At the DFT (PBEsol) level, strontium hafnate in No. 127 (+0.75% uniaxial strain along [110]) shows a strain energy of 0.576 meV per atom and a σ_uniaxial (tensile > 0) of 2.071 GPa.
According to PBE+U, 2H-silver cobalt oxide in No. 194 (+2.25% biaxial strain in the (0001) plane) has a strain energy of 9.782 meV per atom and a mean biaxial stress (tension positive) of 6.494 GPa.
According to rigid-ion Morse (force field), the magnesium nickel oxide MgNi2O3 in No. 164 (-3% biaxial strain in the (0001) plane) has a strain energy of 21.08 meV per atom and a mean biaxial stress (tension positive) of -12.71 GPa.
At the r2SCAN meta-GGA level, BaSrZr2O6 in P4/mmm (+2.4% uniaxial strain along [001]) shows a strain energy of 6.963 meV per atom and a σ_uniaxial (tensile > 0) of 6.372 GPa.
According to r2SCAN meta-GGA, wurtzite GaAs in P63mc (+1.2% biaxial strain in the (0001) plane) has a strain energy of 3.518 meV per atom and a mean biaxial stress (tension positive) of 2.021 GPa.
According to DFT (PBEsol), the tin silicide SnSi2 in No. 8 (+1.2% uniaxial strain along [100]) has a strain energy of 1.144 meV per atom and a σ_uniaxial (tensile > 0) of 1.250 GPa.
At the MACE-MPA-0 (machine-learned potential) level, FeGeSi in Fmmm (+3% biaxial strain in the (001) plane) shows a strain energy of 19.84 meV per atom and a mean biaxial stress (tension positive) of 7.522 GPa.
According to CHGNet 0.3.0 (machine-learned potential), kesterite-type MgCu2SnS4 (-0.75% uniaxial strain along [001]) has a strain energy of 0.079 meV per atom and a σ_uniaxial (tensile > 0) of -0.188 GPa.
According to MACE-MPA-0 (machine-learned potential), ordered NbAs0.25P0.75 in No. 5 (-1% uniaxial strain along [010]) has a strain energy of 1.105 meV per atom and a σ_uniaxial (tensile > 0) of -2.212 GPa.
At the MACE-MPA-0 (machine-learned potential) level, VNbS4 in Cmmm (+3% biaxial strain in the (001) plane) shows a strain energy of 15.22 meV per atom and a mean biaxial stress (tension positive) of 4.127 GPa.
At the SevenNet-0 (machine-learned potential) level, hafnium silicate in No. 187 (-2% biaxial strain in the (10-10) plane) shows a strain energy of 6.399 meV per atom and a mean biaxial stress (tension positive) of -2.151 GPa.
At the PET-OMAD-S+D3(BJ) (machine-learned potential) level, ordered Cd0.5Zn0.5Ge2O5 in No. 38 (-2.4% biaxial strain in the (001) plane) (remark: doubtful: it relaxed to a cell whose proportions differ from the given one's by over 8%) shows a strain energy of 8.290 meV per atom and a mean biaxial stress (tension positive) of -5.085 GPa.
At the revPBE level, CuGaSeTe in No. 24 (+3% biaxial strain in the (001) plane, other dimensions held) shows a strain energy of 14.42 meV per atom and a mean biaxial stress (tension positive) of 2.763 GPa.
At the PET-OMat-S (machine-learned potential) level, Ti3HfCP3 in No. 160 (-3% uniaxial strain along [0001]) shows a strain energy of 7.115 meV per atom and a σ_uniaxial (tensile > 0) of -4.966 GPa.
At the SevenNet-l3i5 (machine-learned potential) level, ThCr2Si2-type LaCo2P2 in No. 139 (+3% biaxial strain in the (110) plane) shows a strain energy of 14.59 meV per atom and a mean biaxial stress (tension positive) of 4.763 GPa.
According to DFT (PBEsol), the indium aluminum arsenide InAl2As3 in No. 156 (+2.4% uniaxial strain along [0001], other dimensions held) has a strain energy of 5.468 meV per atom and a σ_uniaxial (tensile > 0) of 2.948 GPa.